DFT results

crystal; symmetry; functional; result
trigonal ZnYRbBr6; P312, trigonal; r2SCAN+rVV10; "ab-plane effective electron mass 0.63 m0; electron effective mass me* along the c direction 1.2 m0"
monoclinic VTlPS5; C2/m, monoclinic; DFT-r2SCAN; effective mass of electrons along the crystallographic b axis 1.7 m0
BC9N2Br2Cl5F2; P-1; r2SCAN+rVV10; "effective electron mass along a direction 17° from [010] 4.5 m0; effective electron mass at 18° to the a* axis 15 m0; effective electron mass at 13° to the ab-plane normal 20 m0"
orthorhombic PaBr2Cl; Imm2, orthorhombic; r2SCAN+rVV10; "electron effective mass along a 0.80 m0; electron effective mass me* along the c direction 19 m0; effective mass of electrons along the crystallographic b axis 20 m0"